- Y2ScTe2 (P4/mbm), (101) surface, 12.4 Å film: r²SCAN density of electronic states g(E) within roughly 0.2 eV on either side of the Fermi level 0.932 states/eV per atom
- orthorhombic Ge1 Pt4 Y1 (Pmma, orthorhombic): r²SCAN formation enthalpy -0.80 eV per atom
- Ta2WCu, (110) film, about 9 Å thick, with Ag for the outermost Cu: GGA-PBEsol vacuum work function 4.98 eV
- CdZn3O4 (R-3m), neutral Zn-on-Cd antisite, 32-atom cell, from the pure elements: vdW-DF3-opt2 (remark: doubtful: it includes the strain energy of another functional's geometry) formation enthalpy -0.56 eV
- triclinic ordered VNi4Al0.5Ga0.5 (P-1, triclinic): r²SCAN formation enthalpy -0.27 eV per atom
- KCr5S8 (C2/m), neutral K interstitial, 28-atom cell: r²SCAN (remark: not the ground state) total spin moment ms of the cell 31 μB, largest on-site spin moment 2.994 μB
- monoclinic ordered Mg0.4Cd0.6S0.2Te0.8 (010) (Cm, monoclinic), 6.7 Å thick film: HSE γ_surf 0.32 J/m2
- orthorhombic Cd1 Te3 Zn2 (010) (Imm2, orthorhombic), 6.6 Å thick film: r²SCAN+D4 γ_surf 0.41 J/m2
- hexagonal Ba1 Ga2 Ir1 (P63/mmc, hexagonal): HSE density of electronic states g(E) within roughly 0.2 eV on either side of the Fermi level 0.580 states/eV per atom
- α-PbO2-type SnO2 (Pbcn), Pd substituting for Sn, 1 in 8: r²SCAN a-axis length 4.698 angstrom, length of lattice vector b 5.718 angstrom, lattice constant c 5.229 angstrom, average bond length at the dopant site (6 nearest neighbors) 2.017 angstrom, lattice volume change on a per-atom basis -1.337 %
- rhombohedral C5 Hf1 Nb2 Ti2 (R3m, rhombohedral): WC density of electronic states g(E) within roughly 0.4 eV on either side of the Fermi level 0.281 states/eV per atom
- orthorhombic Ca2 Ge1 Zn3 (Pmc21, orthorhombic): r²SCAN a-axis length 4.398 angstrom, length of lattice vector b 7.740 angstrom, lattice constant c 7.207 angstrom, ρ 4.723 g/cm3, average nearest-neighbor distance 2.738 angstrom, shortest interatomic contact 2.564 angstrom
- cubic Bi1 Pt1 Sb1 (P213, cubic), neutral Sb on the Bi site, 24-atom supercell, elemental reference states: r²SCAN+D3(BJ)-ATM+SOC (remark: doubtful: it includes the strain energy of another functional's geometry) formation enthalpy -0.40 eV
- GeSi5 (R3), neutral Ge vacancy (site 2 of 2), 48-atom cell: r²SCAN0 (remark: doubtful) calculated maximum bandgap in the neighbourhood of the Fermi energy 1.075 eV, calculated ε(lowest unoccupied) − ε(highest occupied) 1.075 eV, total spin moment ms of the cell 0.000 μB
- tetragonal Hf4 N4 Ta1 (001) (I4/m, tetragonal), 9.1 Å thick film: r²SCAN+SOC γ_surf 1.76 J/m2
- rhombohedral Hf1 N2 Sc2 (R-3m, rhombohedral): r²SCAN density of electronic states g(E) within roughly 0.4 eV on either side of the Fermi level 0.527 states/eV per atom
- orthorhombic Ca3 O5 S1 (Imm2, orthorhombic): HISS (remark: doubtful: the cell and its end members may not have kept one structure) CaO2–CaS2 mixing energy (Immm endmembers as reference) -13.03 meV atom⁻¹
- tetragonal Cu1 Ga4 Y5 (P4/mmm, tetragonal): HSE (remark: doubtful: it includes the strain energy of another functional's geometry) formation enthalpy -0.58 eV per atom
- tetragonal Ag2 Cu1 Sb1 Se4 (I-42m, tetragonal), Mg-for-Ag substitution, 1/8 substitution: r²SCAN density of electronic states g(E) within roughly 0.4 eV on either side of the Fermi level 0.286 states/eV per atom
- rhombohedral Cu3 Ni3 S8 (R-3m, rhombohedral): r²SCAN+SOC density of electronic states g(E) within roughly 0.4 eV on either side of the Fermi level 0.627 states/eV per atom
- antiperovskite Ti3AlC, Zr-for-Ti substitution, 1/24 substitution: BEEF-vdW density of electronic states g(E) within roughly 0.4 eV on either side of the Fermi level 0.711 states/eV per atom
- Ru2Rh (P-3m1), (10-10) surface, 9.3 Å film: r²SCAN average nearest-neighbor distance 2.600 angstrom, film thickness t from the outermost nuclear positions 7.548 angstrom, shortest interatomic contact 2.556 angstrom
- rhombohedral Cu1 Si1 Sr2 (R3m, rhombohedral), K-for-Sr substitution (site 2 of 2), 1/26 substitution: PET-OMAD-S (machine-learned potential) substitution energy 0.46 eV
- trigonal Al2 B3 Ga1 N6 (P31m, trigonal): SCAN (remark: doubtful: it includes the strain energy of another functional's geometry) AlBN2–GaBN2 mixing energy (P3m1 endmembers as reference) -1.060 meV atom⁻¹